First-principles data

Q: What does CCSD(T)//PBE0-D3(BJ) give for the gas-phase reaction Sn(OMe)4 + H2S → Sn(OMe)3(SH) + MeOH (remark: not checked against measurements; the reactants first form a complex; the barrier from the reactants' complex may be much higher)?
A: The Δ‡H (one step, 298 K, from separated reactants) is 1.2 kJ/mol.

Q: What does PBE0-D3(BJ)//ωB97X-D3(BJ) give for the gas-phase abstraction Ir(acac)(CO)2 + NH2 → Ir(CH3C(O)CHC(CH2)O)(CO)2 + NH3 (acac: acetylacetonate) (remark: the same calculation in ωB97M-V missed its lab check on activation energies)?
A: The enthalpic barrier at 298 K from infinitely separated reactants along the doublet reaction path is 9.8 kJ/mol.

Task: estimate the CCSD(T)//PBE0-D3(BJ) result for the gas-phase reaction GeMe3(iPr) → GeHMe3 + propene (remark: not checked against measurements).
Answer: ΔH^‡(298 K), single step 399.9 kJ/mol

Task: estimate the ωB97M-V//ωB97X-D3(BJ) result for the gas-phase abstraction Rh(Me-amd)(CO)2 + H → Rh(CH3NC(CH2)NCH3)(CO)2 + H2 (Me-amd: N,N'-dimethylacetamidinate) (remark: this method missed its lab check on activation energies).
Answer: enthalpic barrier at 298 K from infinitely separated reactants along the doublet reaction path 32.2 kJ/mol

Q: What does ωB97M-V//ωB97X-D3(BJ) give for the gas-phase reaction Si(OCH3)3(CH2CH2CH3) + B(OH)(OSiH3)2 → Si(OCH3)2(CH2CH2CH3)(OB(OSiH3)2) + CH3OH (second reactant: a molecular model of boron's hydroxyl; surface modeled: silica) (remark: not checked against measurements)?
A: The activation enthalpy at 298 K relative to the separated reactants on the singlet surface is 79.0 kJ/mol.

Task: estimate the ωB97M(2)//PBE0-D3(BJ) result for the gas-phase reaction SiH3Cl + H2O → SiH2Cl(OH) + H2 (remark: not checked against measurements; the barrier from the reactants' complex may be much higher).
Answer: Δ‡H (one step, 298 K, from separated reactants) 134.9 kJ/mol

Q: What does ωB97M(2)//PBE0-D3(BJ) give for the gas-phase reaction Al(CH3CH(CH2)CH3)I2 → Al(CH3)I2 + CH3CHCH2 (remark: the same calculation in ωB97M-V missed its lab check on main-group barriers)?
A: The ΔH‡_298 (single step) is 155.5 kJ/mol.

Task: estimate the ωB97M(2)//PBE0-D3(BJ) result for the gas-phase reaction MoCpMe(CO)3 + H2 → MoCpH(CO)3 + CH4 (remark: not checked against measurements; oxidative addition wasn't searched).
Answer: Δ‡H (one step, 298 K, from separated reactants) 204.6 kJ/mol

Task: estimate the PBE0-D3(BJ)//ωB97X-D3(BJ) result for the gas-phase formation of Zn(SiH₃)Cl and SiH₃Cl from ZnCl₂ and Si₂H₆ by silylation (remark: not checked against measurements).
Answer: activation enthalpy at 298 K relative to the separated reactants on the singlet surface 104.2 kJ/mol

Q: What does PW6B95-D3(BJ)//ωB97X-D3(BJ) give for the addition reaction Ta((CH₃)₃CN)(N(CH₃)₂)3(g) + NH₃(g) → Ta((CH₃)₃CNH)(N(CH₃)₂)3(NH₂)(g) (remark: not checked against measurements)?
A: The activation enthalpy at 298 K relative to the separated reactants on the singlet surface is 59.7 kJ/mol.

Task: estimate the CCSD(T)//PBE0-D3(BJ) result for the gas-phase reaction GeMe3(OEt) → GeMe3(OH) + C2H4 (remark: not checked against measurements).
Answer: ΔH^‡(298 K), single step 266.1 kJ/mol

Q: What does CCSD(T)//PBE0-D3(BJ) give for the gas-phase reaction Ru(EtCp)Me(CO)2 + H2 → Ru(EtCp)H(CO)2 + CH4 (remark: not checked against measurements; oxidative addition wasn't searched)?
A: The Δ‡H (one step, 298 K, from separated reactants) is 211.2 kJ/mol.

Q: What does PBE0-D3(BJ) give for the gas-phase reaction B(NiPr2)3 → B(NHiPr)(NiPr2)2 + propene (remark: not checked against measurements)?
A: The ΔH^‡(298 K), single step is 284.9 kJ/mol and the ΔS‡ (298 K, 1 bar), one step is 13 J/(mol K).

Q: What does CCSD(T)//PBE0-D3(BJ) give for the gas-phase reaction Al(N(CH3)2)2(iPr-amd) → Al(CH3CH(CH3)NC(CH2)NCH(CH3)CH3)(N(CH3)2) + HN(CH3)2 (iPr-amd: N,N'-diisopropylacetamidinate) (remark: the same calculation in ωB97M-V missed its lab check on main-group barriers; the saddle lies below the separated products)?
A: The ΔH‡_298 (single step) is 170.6 kJ/mol.

Q: What does r2SCAN-D4//ωB97X-D3(BJ) give for the homogeneous gas-phase protolytic reaction between SiCl₄ and H₂O producing SiCl₃OH and HCl (remark: the same calculation in ωB97M-V missed its lab check on activation energies)?
A: The activation enthalpy at 298 K relative to the separated reactants on the singlet surface is 76.2 kJ/mol.

Q: What does PBE0-D3(BJ)//ωB97X-D3(BJ) give for the addition OsO₄(g) + NH₃(g) → OsO₃(NH₂)(OH)(g) (remark: not checked against measurements)?
A: The activation enthalpy at 298 K relative to the separated reactants on the singlet surface is 113.1 kJ/mol.

Q: What does PBE0-D3(BJ) give for the gas-phase reaction Si(NCO)4 + HF → SiF(NCO)3 + HNCO (remark: not checked against measurements; the barrier from the reactants' complex may be much higher)?
A: The Δ‡H (one step, 298 K, from separated reactants) is 91.5 kJ/mol and the S(TS) − ΣS(separated reactants) at 298 K and 1 bar, one step is -154 J/(mol K).

Task: estimate the ωB97M(2)//PBE0-D3(BJ) result for the gas-phase reaction TiCp2Cl2 + HF → TiCp2FCl + HCl (remark: not checked against measurements; the barrier from the reactants' complex may be much higher).
Answer: Δ‡H (one step, 298 K, from separated reactants) 43.6 kJ/mol

Task: estimate the CCSD(T)//ωB97X-D3(BJ) result for the homogeneous gas-phase protolytic reaction between Ir(CH₂CHCH₂)(CO)₃ and HCl producing IrCl(CO)₃ and CH₃CHCH₂ (remark: the same calculation in ωB97M-V missed its lab check on activation energies; part of the path wasn't followed, so the barrier may be higher; its basis overbinds saddles with such heavy atoms, so the barrier is probably too low).
Answer: activation enthalpy at 298 K relative to the separated reactants on the singlet surface 57.8 kJ/mol

Q: What does ωB97M(2)//PBE0-D3(BJ) give for the gas-phase reaction Zr(OMe)4 + H2O → Zr(OH)(OMe)3 + MeOH (remark: not checked against measurements; the saddle lies below the separated products; the reactants first form a complex; the barrier from the reactants' complex may be much higher)?
A: The Δ‡H (one step, 298 K, from separated reactants) is -5.1 kJ/mol.

Task: estimate the ωB97M-V//PBE0-D3(BJ) result for the gas-phase reaction As(NMe2)3 → AsH(NMe2)2 + MeN=CH2 (remark: not checked against measurements).
Answer: ΔH^‡(298 K), single step 323.9 kJ/mol, ΔG^‡ for one step at 298 K, 1 bar 324 kJ/mol, ΔG^‡ for one step at 500 K, 1 bar 323 kJ/mol and ΔG^‡ for one step at 700 K, 1 bar 322 kJ/mol

Task: estimate the PBE0-D3(BJ) result for the gas-phase reaction AsH2(NiPr2) → AsH3 + iPrN=CMe2 (remark: not checked against measurements).
Answer: ΔH^‡(298 K), single step 236.7 kJ/mol and ΔS‡ (298 K, 1 bar), one step 0 J/(mol K)

Q: What does ωB97M-V//PBE0-D3(BJ) give for the gas-phase reaction SiF3(NHMe) → SiHF3 + HN=CH2 (remark: not checked against measurements)?
A: The ΔH^‡(298 K), single step is 338.5 kJ/mol, the ΔG^‡ for one step at 298 K, 1 bar is 343 kJ/mol, the ΔG^‡ for one step at 500 K, 1 bar is 346 kJ/mol and the ΔG^‡ for one step at 700 K, 1 bar is 348 kJ/mol.

Q: What does PW6B95-D3(BJ)//ωB97X-D3(BJ) give for the gas-phase protolysis Ru(EtCp)2 + HCOOH → Ru(EtCp)(HCOO) + EtCpH (EtCpH: 1-ethylcyclopentadiene) (remark: the same calculation in ωB97M-V missed its lab check on activation energies; the saddle lies below the separated products)?
A: The activation enthalpy at 298 K relative to the separated reactants on the singlet surface is 164.9 kJ/mol.